Crystal & Space group & System & Functional & Remark & Result \\
\hline
triclinic NaBH3 & P-1 & neutral B self-interstitial, 60-atom cell & r²SCAN+D3(BJ)-ATM & - & M_tot per cell 1 μB; largest atomic spin magnetic moment 0.075 μB \\
Rb2CuAuCl2Br4 & I4/mmm & Se substituting for Br, 1 in 12 & r²SCAN & - & M_tot per cell 1 μB; largest atomic spin magnetic moment 0.423 μB \\
trigonal Ba3Ti2MnO9 & P-3m1 & neutral Ba monovacancy (site 1 of 2), 45-atom cell & vdW-DF2 & doubtful & M_tot per cell 7.001 μB \\
cubic HfVCo4 & F-43m & neutral Co monovacancy, 24-atom cell & MS-PBEl & doubtful & M_tot per cell 19.79 μB; largest atomic spin magnetic moment 1.322 μB \\
hexagonal Ni2Mo3O8 & P63mc & Sb substitutional on Ni (6-fold site), 1 in 4 & HSE06 & doubtful & M_tot per cell 5 μB \\
AlB2N3 & P63mc & Si substituting for Al, 25% Si & WC & - & M_tot per cell 0.905 μB; largest atomic spin magnetic moment 0.176 μB \\
trigonal lanthanum yttriate & P3m1 & neutral La monovacancy, 30-atom cell & PBEsol & - & M_tot per cell 2.999 μB; largest atomic spin magnetic moment 0.239 μB \\
Mg6MnO8 & Fm-3m & neutral O vacancy (6-fold site), 30-atom cell & PBEsol & - & M_tot per cell 5.959 μB; largest atomic spin magnetic moment 2.447 μB \\
rhombohedral Cd7Se6Te & R3m & Cu substitutional on Cd (site 5 of 7), 1 in 21 & r²SCAN & doubtful & M_tot per cell 0.497 μB; largest atomic spin magnetic moment 0.121 μB \\
monoclinic Na3Cu2SbO6 & C2/m & Bi substitutional on Cu, 1 in 6 & GAM & not the ground state & M_tot per cell 4 μB; largest atomic spin magnetic moment 0.502 μB \\
V3MnGa2C2 & P3m1 & neutral Mn vacancy, 32-atom cell & r²SCAN+rVV10 & doubtful & M_tot per cell 8.007 μB \\
monoclinic RbAuI4O12 & C2 & Sn substitutional on I (site 1 of 2), 1 in 8 & LDA & doubtful & M_tot per cell 0.073 μB; largest atomic spin magnetic moment 0.012 μB \\
trigonal Hf2PtS6 & P-3m1 & neutral Hf monovacancy, 36-atom cell & OFR2 & doubtful: the moment doesn't fit the electron count, so bands are partly filled on this k-mesh & M_tot per cell 2.902 μB; largest atomic spin magnetic moment 0.340 μB \\
tetradymite (Bi2Te2S) & R-3m & Gd substituting for Bi, 1 in 14 & r²SCAN+D3(BJ) & - & M_tot per cell 7 μB; largest atomic spin magnetic moment 6.974 μB \\
BaTeI & C2/m & Se substituting for I, 1 in 10 & HSE06 & doubtful & M_tot per cell 1 μB \\
pyrite-type magnesium dioxide & - & As substitutional on Mg, 1 in 16 & rev-vdW-DF2 & - & M_tot per cell 0.997 μB \\
monoclinic NaH3Co2Mo2O10 & C2/m & F substitutional on O (next to 1 Mo), 1 in 20 & PBEsol & doubtful: the cell isn't fully relaxed & M_tot per cell 11 μB; largest atomic spin magnetic moment 2.415 μB \\
MgSiO3 post-perovskite & Cmcm & Re substituting for Mg, 16.7% Re & PBEsol & - & M_tot per cell 1 μB; largest atomic spin magnetic moment 0.573 μB \\
tetragonal LiMnSb & P4/nmm & neutral Sb self-interstitial, 24-atom cell & PBEsol & doubtful & M_tot per cell 0.226 μB; largest atomic spin magnetic moment 3.607 μB \\
zircon-type gadolinium orthovanadate & - & Ag substitutional on vanadium, 1 in 6 & PBEsol & doubtful & M_tot per cell 40 μB \\
orthorhombic Cu2HgSiSe4 & Pmn21 & Te substitutional on Hg, 1 in 4 & r²SCAN+D4 & - & M_tot per cell 1.974 μB; largest atomic spin magnetic moment 0.441 μB \\
RbCaH3 & Pm-3m & Y substituting for Ca, 25% Y & HSE06 & doubtful & M_tot per cell 0.250 μB; largest atomic spin magnetic moment 0.042 μB \\
triclinic Rb4In2S5 & P-1 & Hg substitutional on In (site 2 of 2), 1 in 8 & PBEsol & - & M_tot per cell 1 μB; largest atomic spin magnetic moment 0.176 μB \\
delafossite ScCuO2 & R-3m & Ag substitutional on Sc, 14.3% Ag & PBEsol+SOC & - & M_tot per cell 1.972 μB; largest atomic spin magnetic moment 0.428 μB; maximum on-site orbital magnetic moment (absolute value) 0.069 μB \\